DFT results

Within r2SCAN meta-GGA, Nb2P5 [P21/m] is found to have a ΔHf of -0.64 eV atom⁻¹. Ra3Au2O4Br2 [I4/mmm] was studied in rev-vdW-DF2, where its ΔHf equals -1.69 eV atom⁻¹. Na2Si(BO3)2 [R-3] was studied in r²SCAN+rVV10, where its ΔHf equals -2.59 eV atom⁻¹. Experiment gives BrTe2 (phase not stated) a formation enthalpy of -48.22 kJ/mol (298.15 K, e.m.f.). BrTe2 [Pmmn] was studied in r2SCAN meta-GGA, where its ΔHf equals -0.16 eV atom⁻¹.